First-principles data

r2SCAN gives IrLi<sub>2</sub>NaCl<sub>6</sub> (R3) a per-atom electron population of the occupied Ir(5d) states of 7.4, a centre of gravity of the occupied Ir 5d states with respect to the top of the valence band of -2.11 eV, a per-atom electron population of the occupied Cl(3p) states of 5.5 and a centre of gravity of the occupied Cl 3p states with respect to the top of the valence band of -3.07 eV.
r²SCAN+rVV10 predicts that CeCaTl<sub>2</sub>S<sub>4</sub> (P2/m) has a per-atom electron population of the occupied S(3p) states of 4.7 and a centre of gravity of the occupied S 3p states with respect to the top of the valence band of -2.11 eV.
r2SCAN predicts that Sn<sub>2</sub>Pd<sub>9</sub>Fe (P4/mmm) has a per-atom electron population of the occupied Sn(5p) states of 2.4 and a Sn 5p-band center vs. E<sub>F</sub> (occupied states) of -4.27 eV.
r²SCAN+rVV10 gives ZnTl<sub>2</sub>CsCl<sub>5</sub> (I4/mcm) a per-atom electron population of the occupied Cs(5p) states of 6.0, a centre of gravity of the occupied Cs 5p states with respect to the top of the valence band of -6.47 eV, a per-atom electron population of the occupied Tl(6s) states of 1.9, a centre of gravity of the occupied Tl 6s states with respect to the top of the valence band of -3.05 eV, a per-atom electron population of the occupied Tl(6p) states of 0.8 and a per-atom electron population of the occupied Zn(3d) states of 10.